Relaxed structures from a DFT study of W(CO)6 adsorbed on bare InP(110)

They can include metastable forms and reference structures, such as a clean host or a free molecule. Learned potentials proposed many of the starting structures, and made any amorphous part.

A slab (C6In30O6P30W), relaxed in r2SCAN+rVV10 with the first 24 atoms held:
73
Lattice="12.4857 0 0 0 11.7716 0 0 0 30" pbc="T T F"
P 2.082 1.655 5
P 6.243 1.657 5.001
P 10.404 1.655 5
P 2.081 7.543 5.002
P 6.243 7.545 5.001
P 10.405 7.543 5.002
In 0 0.414 5.651
In 4.163 0.413 5.651
In 8.323 0.413 5.651
In 0 6.3 5.651
In 4.162 6.301 5.651
In 8.323 6.301 5.651
In 2.083 2.927 7.23
In 6.243 2.928 7.231
In 10.403 2.927 7.23
In 2.08 8.813 7.234
In 6.243 8.815 7.232
In 10.406 8.813 7.234
P 0 4.403 7.308
P 4.162 4.407 7.311
P 8.323 4.407 7.311
P 0 10.293 7.313
P 4.161 10.292 7.313
P 8.325 10.292 7.313
In 0 0.009 9.392
In 4.162 0.008 9.392
In 8.324 0.014 9.387
P 2.081 1.506 9.387
P 6.242 1.509 9.392
P 10.405 1.509 9.392
In 0.001 5.896 9.383
In 4.162 5.9 9.386
In 8.323 5.895 9.392
P 2.08 7.397 9.396
P 6.244 7.395 9.39
P 10.405 7.394 9.391
In 2.081 2.938 11.533
In 6.242 2.929 11.55
In 10.406 2.929 11.55
P 4.165 4.407 11.454
P 8.324 4.407 11.475
P 12.483 4.406 11.453
In 6.244 8.814 11.548
In 10.404 8.814 11.548
P 0.004 10.287 11.47
P 4.157 10.286 11.47
P 8.324 10.291 11.46
In 2.08 8.798 11.57
In 4.17 0.41 13.123
In 8.324 0.405 13.122
In 12.477 0.41 13.124
In 4.175 6.271 13.147
In 8.324 6.307 13.131
In 12.473 6.271 13.146
P 2.081 1.652 13.758
P 6.247 1.651 13.783
P 10.4 1.651 13.783
P 2.081 7.511 13.787
P 6.243 7.548 13.776
P 10.405 7.548 13.775
O 4.273 4.503 15.206
O 12.375 4.503 15.206
C 0.671 4.364 16.039
C 3.491 4.364 16.039
O 2.079 1.013 17.322
C 2.08 2.153 17.354
W 2.081 4.207 17.488
C 2.082 6.25 17.688
O 2.082 7.383 17.821
C 0.612 4.097 18.926
C 3.549 4.097 18.927
O 4.37 4.046 19.718
O 12.276 4.044 19.716

A slab (C6In30O6P30W), relaxed in r2SCAN+rVV10 with the first 24 atoms held:
73
Lattice="12.4857 0 0 0 11.7716 0 0 0 30" pbc="T T F"
P 2.082 1.655 5
P 6.243 1.657 5.001
P 10.404 1.655 5
P 2.081 7.543 5.002
P 6.243 7.545 5.001
P 10.405 7.543 5.002
In 0 0.414 5.651
In 4.163 0.413 5.651
In 8.323 0.413 5.651
In 0 6.3 5.651
In 4.162 6.301 5.651
In 8.323 6.301 5.651
In 2.083 2.927 7.23
In 6.243 2.928 7.231
In 10.403 2.927 7.23
In 2.08 8.813 7.234
In 6.243 8.815 7.232
In 10.406 8.813 7.234
P 0 4.403 7.308
P 4.162 4.407 7.311
P 8.323 4.407 7.311
P 0 10.293 7.313
P 4.161 10.292 7.313
P 8.325 10.292 7.313
In 0 0.011 9.393
In 4.162 0.014 9.387
In 8.323 0.015 9.386
P 2.08 1.511 9.39
P 6.242 1.514 9.395
P 10.405 1.511 9.39
In -0.001 5.897 9.383
In 4.162 5.894 9.391
In 8.323 5.894 9.391
P 2.081 7.394 9.393
P 6.242 7.393 9.388
P 10.404 7.394 9.393
In 2.079 2.931 11.547
In 10.405 2.93 11.548
P -0.001 4.408 11.459
P 4.166 4.403 11.47
P 8.319 4.403 11.47
In 6.242 8.825 11.534
In 10.403 8.816 11.55
P -0.001 10.294 11.475
P 4.158 10.294 11.456
P 8.326 10.294 11.454
In 6.242 2.914 11.57
In 2.081 8.816 11.55
In -0.001 0.423 13.131
In 4.147 0.388 13.148
In 8.336 0.386 13.146
In 0 6.294 13.122
In 4.154 6.298 13.124
In 8.33 6.299 13.124
P 6.242 1.628 13.787
P 2.079 1.666 13.774
P 10.404 1.664 13.775
P 2.077 7.538 13.784
P 6.242 7.542 13.76
P 10.408 7.538 13.784
O 4.038 10.429 15.238
O 8.425 10.39 15.203
C 7.646 10.267 16.041
C 4.825 10.298 16.067
O 6.186 6.942 17.334
C 6.21 8.082 17.368
W 6.247 10.134 17.503
C 6.277 0.407 17.7
O 6.293 1.54 17.829
C 7.732 10.001 18.923
C 4.8 10.048 18.965
O 8.562 9.933 19.703
O 3.994 10.007 19.771

A slab (C6In30O6P30W), relaxed in r2SCAN+rVV10 with the first 24 atoms held:
73
Lattice="12.4857 0 0 0 11.7716 0 0 0 30" pbc="T T F"
P 2.082 1.655 5
P 6.243 1.657 5.001
P 10.404 1.655 5
P 2.081 7.543 5.002
P 6.243 7.545 5.001
P 10.405 7.543 5.002
In 0 0.414 5.651
In 4.163 0.413 5.651
In 8.323 0.413 5.651
In 0 6.3 5.651
In 4.162 6.301 5.651
In 8.323 6.301 5.651
In 2.083 2.927 7.23
In 6.243 2.928 7.231
In 10.403 2.927 7.23
In 2.08 8.813 7.234
In 6.243 8.815 7.232
In 10.406 8.813 7.234
P 0 4.403 7.308
P 4.162 4.407 7.311
P 8.323 4.407 7.311
P 0 10.293 7.313
P 4.161 10.292 7.313
P 8.325 10.292 7.313
In 0 0.009 9.391
In 4.163 0.01 9.391
In 8.323 0.007 9.393
P 2.081 1.508 9.39
P 6.243 1.508 9.391
P 10.404 1.507 9.387
In 0.001 5.896 9.386
In 4.162 5.899 9.389
In 8.323 5.899 9.387
P 2.081 7.394 9.39
P 6.242 7.397 9.391
P 10.406 7.395 9.392
In 2.082 2.93 11.544
In 6.243 2.937 11.542
In 10.405 2.937 11.534
P 0.003 4.409 11.466
P 4.16 4.41 11.467
P 8.324 4.411 11.456
In 2.082 8.813 11.547
P -0.001 10.288 11.468
P 4.164 10.289 11.469
P 8.323 10.279 11.467
In 6.242 8.802 11.559
In 10.406 8.802 11.559
In 0.012 0.412 13.123
In 4.157 0.413 13.124
In 8.322 0.395 13.126
In 0 6.301 13.13
In 4.163 6.301 13.132
In 8.325 6.263 13.164
P 2.083 1.663 13.781
P 6.241 1.653 13.762
P 10.409 1.651 13.751
P 2.081 7.543 13.78
P 6.245 7.533 13.787
P 10.404 7.534 13.787
O 8.325 4.418 15.171
C 8.383 3.677 16.048
O 8.304 11.524 16.067
C 8.366 0.749 16.633
O 11.664 2.391 17.376
C 10.53 2.428 17.496
W 8.486 2.487 17.694
C 6.438 2.523 17.809
O 5.298 2.541 17.855
C 8.617 4.188 18.836
C 8.6 1.392 19.43
O 8.691 5.125 19.483
O 8.666 0.801 20.404

A slab (C6In30O6P30W), relaxed in r2SCAN+rVV10 with the first 24 atoms held:
73
Lattice="12.4857 0 0 0 11.7716 0 0 0 30" pbc="T T F"
P 2.082 1.655 5
P 6.243 1.657 5.001
P 10.404 1.655 5
P 2.081 7.543 5.002
P 6.243 7.545 5.001
P 10.405 7.543 5.002
In 0 0.414 5.651
In 4.163 0.413 5.651
In 8.323 0.413 5.651
In 0 6.3 5.651
In 4.162 6.301 5.651
In 8.323 6.301 5.651
In 2.083 2.927 7.23
In 6.243 2.928 7.231
In 10.403 2.927 7.23
In 2.08 8.813 7.234
In 6.243 8.815 7.232
In 10.406 8.813 7.234
P 0 4.403 7.308
P 4.162 4.407 7.311
P 8.323 4.407 7.311
P 0 10.293 7.313
P 4.161 10.292 7.313
P 8.325 10.292 7.313
In 0.003 0.016 9.386
In 4.164 0.009 9.392
In 8.325 0.01 9.391
P 2.085 1.511 9.392
P 6.244 1.508 9.389
P 10.406 1.51 9.392
In 0.002 5.893 9.389
In 4.165 5.899 9.387
In 8.324 5.901 9.384
P 2.082 7.394 9.391
P 6.244 7.4 9.395
P 10.408 7.395 9.391
In 6.246 2.939 11.536
In 10.406 2.931 11.55
P 0.003 4.408 11.475
P 4.162 4.409 11.458
P 8.33 4.409 11.451
In 2.084 8.815 11.549
In 10.411 8.819 11.546
P 0.005 10.295 11.459
P 4.169 10.29 11.471
P 8.323 10.29 11.47
In 2.085 2.931 11.55
In 6.246 8.802 11.568
In 0.005 0.409 13.123
In 4.159 0.414 13.126
In 8.334 0.412 13.125
In 0.004 6.309 13.13
In 8.344 6.277 13.138
In 4.155 6.274 13.15
P 2.082 1.655 13.784
P 6.247 1.656 13.764
P 10.412 1.653 13.783
P 2.085 7.55 13.777
P 6.25 7.516 13.784
P 10.411 7.554 13.772
O 8.491 4.519 15.169
O 4.101 4.546 15.265
C 7.721 4.415 16.018
C 4.899 4.432 16.084
O 6.339 1.112 17.389
C 6.339 2.252 17.406
W 6.347 4.308 17.501
C 6.362 6.356 17.65
O 6.373 7.492 17.753
C 7.86 4.23 18.895
C 4.929 4.24 18.993
O 8.708 4.199 19.657
O 4.141 4.21 19.818
